r2SCAN meta-GGA gives Mg6AuIn (P4/mmm) a permittivity at 633 nm (ε1) of -25 and a permittivity at 633 nm (ε2) of 19. r2SCAN meta-GGA predicts that Ga2RuSc5 (Pbam) has a permittivity at 633 nm (ε1) of -1.5 and a permittivity at 633 nm (ε2) of 19.